Calculated properties

* initially bare TiN(100), then modified (N replaced by O: 5.6 per nm²), recoil ejection of O from the surface, O atom 0.16 Å below the topmost atom, with 5 O-Ti bonds to the surface, recoil along the outward surface normal, 0.71 nm² cell, 0 K: r2SCAN mean length of its O-Ti bonds to the surface (before the kick) 2.21 Å, QTAIM charge of the kicked O atom prior to the kick -1.43 e, mean Bader charge on the bonded Ti neighbors before the kick 1.70 e